{"formula": "BiSbTe₃", "sg": "Immm", "xc": "TPSS", "remark": "doubtful: it includes the strain energy of another functional's geometry", "ΔHf [eV atom⁻¹]": 0.0}
{"formula": "InLaO₄Pd", "sg": "I4mm", "xc": "GGA-PBE", "ΔHf [eV atom⁻¹]": -1.7}
{"formula": "FeLiMnO₄", "sg": "Imma", "xc": "PBE+U", "ΔHf [eV atom⁻¹]": -2.0}
{"formula": "HfO₄Zr", "sg": "P4/mmm", "xc": "r²SCAN", "ΔHf [eV atom⁻¹]": -3.8}
{"formula": "GePt₄Si₃", "sg": "Cmc2₁", "xc": "PET-OMAD-S (machine-learned potential)", "ΔHf [eV atom⁻¹]": -0.7}
{"formula": "O₆SnSr₂Zr", "sg": "Amm2", "xc": "MACE-MPA-0 (machine-learned potential)", "ΔHf [eV atom⁻¹]": -2.8}
{"formula": "As₄MoNb", "sg": "Cm", "xc": "GGA-PBEsol", "ΔHf [eV atom⁻¹]": -0.4}
{"formula": "Ga₂Ge₂S₅", "sg": "P-3m1", "xc": "DFT-LDA", "ΔHf [eV atom⁻¹]": -0.6}